DFT results

ZrOsAs (space group Pnma) by r2SCAN meta-GGA => D_calc 11.88 g/cm^3, formation energy ΔE_cp relative to the most competing phases 174 meV atom⁻¹, energy of cohesion 6.27 eV atom⁻¹, Fermi-level density of states 0.54 per eV per atom
α-HgS, gold substitutional on mercury by the study of a defect (r2SCAN+rVV10, along one configuration coordinate) => defect luminescence FWHM at 300 K 0.42 eV, HR factor of the defect 35.1